formula, space group, theory, remark, E_form [eV atom⁻¹]
GaAlAg4Y6, C2/m, DFT (LDA), doubtful: it includes the strain energy of another functional's geometry, -0.40